DFT results

crystal & symmetry & functional & remark & result \\
\hline
Sr8Hf7VN16 & C2/m & DFT-PBEsol & - & bulk modulus 168 GPa \\
Ca2Nd2NiMnO8 & Cmme & DFT (r2SCAN) & 4f moments left out; the magnetic order is undecided & net moment 0.12 μB per atom \\